Computed values

amorphous InGaZnO4 (cooled at 3 K/ps), Ga atom (bonded to 5 O; 3.26 Å from the defect) at an O vacancy holding two H (charge 0; as two H on metals; the missing O was bonded to 2 In, 1 Ga and 1 Zn; nearest metals Ga at 1.7 Å, Zn at 2.0 Å, In at 2.2 Å, In at 2.6 Å and Zn at 3.3 Å); LAK on r²SCAN geometries (remark: such values missed their lab check; a learned potential made the glass); ⁷¹Ga quadrupolar coupling constant C_Q: 15.8 MHz